Computed values

YPt<sub>2</sub>(111)/ZnV<sub>2</sub>O<sub>6</sub>(10-1) was studied in r2SCAN+rVV10 with HSE06 band edges (remark: this method failed a lab check: a barrier's change between two metals on one substrate), where its electron Schottky barrier equals 0.47 eV and its hole Schottky barrier equals 3.11 eV.
Within r2SCAN with HSE06 band edges, the interface between YAs and Ge(100) (remark: this method failed its lab check) is found to have an electron Schottky barrier of 0.31 eV and a hole Schottky barrier of 0.34 eV.
Within r2SCAN+rVV10 with HSE06 band edges, Ti<sub>3</sub>Al(10-10)/ZnTe(110) (remark: this method failed a lab check: a barrier's change between two metals on one substrate) is found to have an electron Schottky barrier of 0.82 eV and a hole Schottky barrier of 1.21 eV.
Within r2SCAN+rVV10 with HSE06 band edges, a Cu(110) contact to WSSe monolayer (Se side down) (remark: this method failed a lab check: a barrier's change between two contacts, against spectra) is found to have an electron Schottky barrier of 0.765 eV and a hole Schottky barrier of 1.165 eV.
Sm(0001)/ZnTe(110) was studied in r2SCAN+rVV10 with HSE06 band edges (remark: this method failed a lab check: a barrier's change between two metals on one substrate; 4f levels left out), where its electron Schottky barrier equals 0.81 eV and its hole Schottky barrier equals 1.22 eV.
the interface between TiGe<sub>2</sub> and InAs(110) was studied in r2SCAN with HSE06 band edges (remark: this method failed a lab check: a barrier's change between two contacts on one III–V crystal; this method failed a lab check: a barrier's change between two nitrides or other such compounds on Si or Ge), where its electron Schottky barrier equals -0.58 eV and its hole Schottky barrier equals 0.83 eV.
Within r2SCAN+rVV10 with HSE06 band edges, B<sub>13</sub>C<sub>2</sub>(0001)/K<sub>2</sub>SiF<sub>6</sub>(111) (remark: this method failed a lab check: a barrier's change between two metals on one substrate) is found to have an electron Schottky barrier of 5.63 eV and a hole Schottky barrier of 4.57 eV.
the interface between Y and BAs(110) was studied in r2SCAN with HSE06 band edges (remark: this method failed a lab check: a barrier's change between two contacts on one III–V crystal; this method failed a lab check: a barrier's change between two nitrides or other such compounds on Si or Ge), where its electron Schottky barrier equals 1.52 eV and its hole Schottky barrier equals 0.24 eV.
Within r2SCAN with HSE06 band edges, the interface between Sn and InGaP<sub>2</sub>(001) (remark: this method failed a lab check: a barrier's change between two contacts on one III–V crystal; this method failed a lab check: a barrier's change between two nitrides or other such compounds on Si or Ge) is found to have an electron Schottky barrier of 0.67 eV and a hole Schottky barrier of 1.06 eV.
SrTl(110)/YPO<sub>4</sub>(110) was studied in r2SCAN+rVV10 with HSE06 band edges (remark: this method failed a lab check: a barrier's change between two metals on one substrate), where its electron Schottky barrier equals 2.33 eV and its hole Schottky barrier equals 5.54 eV.
Within r2SCAN+rVV10 with HSE06 band edges, PdCoO<sub>2</sub>(0001)/WSe<sub>2</sub>(0001) (remark: this method failed a lab check: a barrier's change between two metals on one substrate) is found to have an electron Schottky barrier of 0.52 eV and a hole Schottky barrier of 0.90 eV.
LaMg<sub>3</sub>(111)/Pd<sub>3</sub>P<sub>2</sub>S<sub>8</sub>(0001) was studied in r2SCAN+rVV10 with HSE06 band edges (remark: this method failed a lab check: a barrier's change between two metals on one substrate), where its electron Schottky barrier equals 0.50 eV and its hole Schottky barrier equals 2.02 eV.
the interface between NbB<sub>2</sub> and 4H-SiC(000-1) was studied in r2SCAN with HSE06 band edges (remark: this method failed its lab check), where its electron Schottky barrier equals 0.60 eV and its hole Schottky barrier equals 2.53 eV.
Within r2SCAN+rVV10 with HSE06 band edges, Ti<sub>3</sub>AlC<sub>2</sub>(0001)/Cu<sub>2</sub>O(111) (remark: this method failed a lab check: a barrier's change between two metals on one substrate) is found to have an electron Schottky barrier of 0.83 eV and a hole Schottky barrier of 1.12 eV.
Within r2SCAN+rVV10 with HSE06 band edges, Zn(0001)/TiO<sub>2</sub>(101) [P4<sub>2</sub>/mnm] (remark: this method failed a lab check: a barrier's change between two metals on one substrate) is found to have an electron Schottky barrier of 0.44 eV and a hole Schottky barrier of 2.94 eV.
YSi(001)/CoAl<sub>2</sub>O<sub>4</sub>(110) was studied in r2SCAN+rVV10 with HSE06 band edges (remark: this method failed a lab check: a barrier's change between two metals on one substrate), where its electron Schottky barrier equals 2.18 eV and its hole Schottky barrier equals 2.91 eV.